DFT results

Q: What does MACE-MPA-0 (machine-learned potential) give for a (11-20) slab of Cu3Ni (R-3m) (7.4 Å thin film)?
A: The E_surf is 1.78 J/m2.

Q: What does PBEsol give for a (010) slab of NiCoGeSi (Pmc2_1) (11.6 Å thin film)?
A: The E_surf is 2.22 J/m2.

Q: What does LDA give for a (110) slab of TiHfO4 (Pmc2_1) (3.6 Å thin film) (remark: doubtful: it includes the strain energy of another functional's geometry)?
A: The E_surf is 0.57 J/m2.

Q: What does PET-MAD-S 1.6+D3(BJ) (machine-learned potential) give for a (100) slab of Pt2TiZrSi2 (Pmn2_1) (5.8 Å thin film)?
A: The E_surf is 2.75 J/m2.

Q: What does PET-OMat-S (machine-learned potential) give for a (110) slab of ZnCdTe2 (I-42d) (4.4 Å thin film)?
A: The E_surf is 0.17 J/m2.

Q: What does PBEsol give for a (010) slab of MnCoP2 (Pmn2_1) (15.3 Å thin film) (remark: doubtful)?
A: The E_surf is 3.07 J/m2.

When Fe (phase not stated) is measured, the mean surface energy is 1.95 J/m² (crystal-vapor).
Q: What does MEAM (force field) give for a (001) slab of Fe (Fm-3m) (13.6 Å thin film)?
A: The E_surf is 2.35 J/m2.

Task: estimate the SevenNet-l3i5+D3(BJ) (machine-learned potential) result for a (11-20) slab of YLaO3 (P3m1) (3.8 Å thin film).
Answer: E_surf 1.14 J/m2

Task: estimate the SevenNet-l3i5 (machine-learned potential) result for a (100) slab of YScO3 (C2/m) (5.8 Å thin film).
Answer: E_surf 0.75 J/m2

Task: estimate the PET-MAD-S 1.6 (machine-learned potential) result for a (100) slab of MoWN2 (Pnnm) (4.9 Å thin film).
Answer: E_surf 1.98 J/m2

Q: What does MACE-MPA-0 (machine-learned potential) give for the (100) surface of Nb2CrMnP2 (Pmn21) (7.0 Å film)?
A: The E_surf is 2.09 J/m2.

Task: estimate the PBEsol result for the (11-20) surface of Ti2InC (P63/mmc) (6.2 Å film).
Answer: E_surf 2.42 J/m2

Task: estimate the EAM (force field) result for a (100) slab of WTi (Cmmm) (9.4 Å thin film).
Answer: E_surf 2.25 J/m2

Task: estimate the PBE result for a (11-20) slab of AlInPAs (R3m) (8.2 Å thin film).
Answer: E_surf 0.53 J/m2

Task: estimate the LAK result for the (100) surface of Ag2Se (Cmcm) (6.8 Å film) (remark: doubtful: it includes the strain energy of another functional's geometry).
Answer: E_surf 0.38 J/m2

Q: What does PET-OMat-S (machine-learned potential) give for a (001) slab of W2Ta (Fmmm) (20.2 Å thin film)?
A: The E_surf is 3.20 J/m2.

Task: estimate the LDA result for a (010) slab of Ge2Sb2Se5 (Cm) (8.4 Å thin film).
Answer: E_surf 0.33 J/m2

Task: estimate the MACE-MPA-0 (machine-learned potential) result for a (010) slab of Nb2ZrCN2 (Immm) (6.7 Å thin film).
Answer: E_surf 1.43 J/m2

Q: What does PBE give for a (11-20) slab of Al3Ni (R-3m) (5.7 Å thin film)?
A: The E_surf is 1.25 J/m2.

Experiment gives Pd (fcc, Fm-3m) a mean surface energy of 2.1 J/m².
Task: estimate the PBE result for a (111) slab of Pd (17.9 Å thin film).
Answer: E_surf 1.32 J/m2

Q: What does PET-OMat-S (machine-learned potential) give for a (010) slab of NiSi (Pmmn) (6.5 Å thin film)?
A: The E_surf is 1.68 J/m2.

Measurements on Mo (bcc, Im-3m) find a mean surface energy of 2.2 J/m².
Task: estimate the revPBE result for a (111) slab of Mo (8.1 Å thin film) (remark: doubtful: it includes the strain energy of another functional's geometry).
Answer: E_surf 2.92 J/m2

Q: What does PW91 give for a (101) slab of W2B (I4/mcm) (9.0 Å thin film) (remark: doubtful: it includes the strain energy of another functional's geometry)?
A: The E_surf is 3.24 J/m2.

Q: What does PET-OMat-S (machine-learned potential) give for a (100) slab of Fe2CaPAs (I4mm) (5.8 Å thin film)?
A: The E_surf is 1.44 J/m2.